DFT results

Q: What does HSE06 give for a neutral Ta-on-Mg antisite in MgTaNbO6 (space group P-421m) (36-atom cell) (remark: doubtful)?
A: The total spin magnetic moment of the cell is 3 μ_B.

Q: What does r²SCAN give for the (10$\bar{1}$0) surface plane of MgGdGa (space group P$\bar{6}$2m, no. 189) (t$_{film}$ = 6.3 Å) (remark: doubtful)?
A: The average DOS within approximately ±0.2 eV of the Fermi level is 0.502 states/eV per atom and the electron spin polarization in an energy window around E$_{F}$ is -5.06 %.

Q: What does LDA give for the (100) surface plane of Ga$_{2}$S$_{3}$ (space group Imm2, no. 44) (t$_{film}$ = 3.6 Å)?
A: The surface energy σ is 0.52 J/m2.

Q: What does GGA-PBEsol give for vanadium substituting for Ti (site 3 of 3) in ordered Zr$_{0.25}$Ti$_{0.75}$Si (space group Pm, no. 6) (with 16.7% vanadium)?
A: The average DOS within approximately ±0.4 eV of the Fermi level is 0.465 states/eV per atom.

Q: What does LDA give for the (100) surface plane of Sc$_{2}$InN$_{3}$ (space group P2$_{1}$/m, no. 11) (t$_{film}$ = 16.6 Å)?
A: The E$_{vac}$ − E$_{F}$ is 5.44 eV.

Q: What does r2SCAN+rVV10 give for SnGeS$_{2}$Se$_{2}$ (space group Pm, no. 6)?
A: The calculated band gap is 0.50 eV.

Q: What does rev-vdW-DF2 give for the (010) surface of TiNbSi2 (space group Immm) (8.9 Å film)?
A: The average DOS within approximately ±0.2 eV of the Fermi level is 0.646 states/eV per atom.

Q: What does PBE+D3(BJ) give for CuZnCl4 (space group P-4m2) (remark: doubtful)?
A: The average DOS within approximately ±0.4 eV of the Fermi level is 0.527 states/eV per atom and the electron spin polarization in an energy window around E$_{F}$ is -43.41 %.

Q: What does LDA give for PbAlS$_{2}$F (space group P4/mmm, no. 123)?
A: The calculated gap between the highest occupied and lowest unoccupied levels is 0.075 eV.

Task: estimate the GGA-PBEsol result for La substituting for Th (La$_\text{Th}$) in ThB$_{6}$ (space group Pm$\bar{3}$m, no. 221) (1 out of 4) (remark: doubtful: the k-mesh, or the interpolation on it, may be too coarse).
Answer: average DOS within approximately ±0.4 eV of the Fermi level 0.224 states/eV per atom

Q: What does GGA-PBEsol give for a neutral O interstitial (O$_\text{i}$) in ordered Mg$_{0.5}$Zn$_{0.5}$O (space group R3m, no. 160) (28-atom host supercell, chemical potentials taken from the elemental phases)?
A: The E$_{f}$ is 1.42 eV.

Task: estimate the r²SCAN result for the (11$\bar{2}$0) surface plane of w-InN (t$_{film}$ = 5.4 Å).
Answer: avg. NN distance r$_{NN}$ 2.097 Å, vertical distance between the film's topmost and bottommost nuclei 3.626 Å and min. internuclear distance 2.069 Å

Q: What does PET-MAD-S 1.6 (machine-learned potential) give for Ga substituting for Ge (Ga$_\text{Ge}$) in GeCSi$_{6}$ (space group R3, no. 146) (1 out of 4)?
A: The ΔE$_{sub}$ is -0.04 eV.

Q: What does LDA give for the (10$\bar{1}$0) surface plane of Mg$_{3}$SSe$_{2}$ (space group P$\bar{3}$m1, no. 164) (t$_{film}$ = 6.6 Å) (remark: doubtful: it includes the strain energy of another functional's geometry)?
A: The surface energy σ is 1.17 J/m2.

Q: What does LDA give for the (101) surface of FeMn (space group P4/mmm) (7.9 Å film) (remark: doubtful: it includes the strain energy of another functional's geometry)?
A: The surface energy σ is 3.38 J/m2.

Task: estimate the GGA-PBE result for InGaAlAs$_{3}$ (space group Imm2, no. 44).
Answer: calculated band gap 0.27 eV

Q: What does MS2 give for Cl substituting for O (Cl$_\text{O}$) (site 2 of 2) in LiO (space group P$\bar{6}$2m, no. 189) (1 out of 18) (remark: doubtful: it includes the strain energy of another functional's geometry)?
A: The ΔE$_{sub}$ is 2.22 eV.

Q: What does PET-MAD-S 1.6 (machine-learned potential) give for the (010) surface of InGa2AlP4 (space group Cm) (7.8 Å film)?
A: The surface energy σ is 0.75 J/m2.

Task: estimate the r²SCAN result for the (001) surface plane of B1 ZrN (t$_{film}$ = 20.5 Å).
Answer: avg. NN distance r$_{NN}$ 2.254 Å, vertical distance between the film's topmost and bottommost nuclei 18.43 Å and min. internuclear distance 2.143 Å

Task: estimate the r²SCAN result for half-Heusler NbFeSb.
Answer: a-axis length 5.924 Å
In the lab, it shows a = 5.95 Å (half-Heusler).

Task: estimate the BLYP result for the (010) surface plane of β-WP$_{2}$ (t$_{film}$ = 16.7 Å).
Answer: average DOS within approximately ±0.2 eV of the Fermi level 0.324 states/eV per atom

Q: What does HSE03 give for Ta substituting for Ti (Ta$_\text{Ti}$) in Ti$_{2}$SiGeO$_{8}$ (space group Immm, no. 71) (1 out of 6) (remark: doubtful: a missing or small moment may come from starting with too little spin, or none)?
A: The calculated widest gap in the density of states around E$_{F}$ is 2.432 eV, the calculated gap between the highest occupied and lowest unoccupied levels is 0.000 eV, the total spin magnetic moment of the cell is 0.000 μ_B and the largest atomic spin magnetic moment is 0.000 μ_B.

Q: What does GGA-PBEsol give for a (001) film of Ni2Cu3 (about 12 Å thick ({110} on the underlying cubic axes), with Rh for the outermost Cu)?
A: The net spin moment is 0.21 μB per atom.

Q: What does AM05 give for the (010) surface of Pb2SnSe2Te (space group Imm2) (9.3 Å film)?
A: The IP is 4.22 eV.

Task: estimate the GGA-PBE result for S substituting for N (site 2 of 4) in Zr8CN7 (space group P-1) (1 in 14).
Answer: ΔE$_{sub}$ 1.90 eV

Task: estimate the LDA result for the (110) surface plane of zinc blende Si$_{0.5}$Ge$_{0.5}$ (space group F$\bar{4}$3m, no. 216) (hydrogen-terminated film, 9.8 Å thick).
Answer: electron affinity (EA) 3.26 eV

Q: What does GGA-PBE give for Ti$_{2}$Mo$_{2}$C$_{3}$Si (space group P6$_{3}$/mmc, no. 194)?
A: The a-axis length is 3.075 Å and the unit-cell parameter c is 22.82 Å.

Q: What does PET-OMAD-S (machine-learned potential) give for ordered Hf$_{0.5}$Zr$_{0.5}$N (space group Pmmn, no. 59) (remark: without LO-TO splitting)?
A: The ω$_{max}$(Γ) is 638 1/cm.

Q: What does HSE06 give for the (010) surface plane of ordered PbS$_{0.8}$Te$_{0.2}$ (space group C2/m, no. 12) (t$_{film}$ = 4.3 Å)?
A: The calculated band gap is 2.23 eV.

Task: estimate the r²SCAN result for a film with its surfaces parallel to the (110) planes of MnCoAl$_{2}$ (roughly 8 Å in thickness, outermost Al sites occupied by Sn).
Answer: average DOS within approximately ±0.2 eV of the Fermi level 0.490 states/eV per atom, electron spin polarization in an energy window around E$_{F}$ -39.70 % and largest atomic spin magnetic moment 3.028 μ_B

Task: estimate the revPBE result for BaSrZrRuO$_{6}$ (space group F$\bar{4}$3m, no. 216).
Answer: net spin moment 0.20 μB per atom

Q: What does LDA give for the (11$\bar{2}$0) surface plane of Ge$_{5}$Si$_{2}$C (space group P3m1, no. 156) (t$_{film}$ = 5.6 Å)?
A: The surface energy σ is 0.91 J/m2.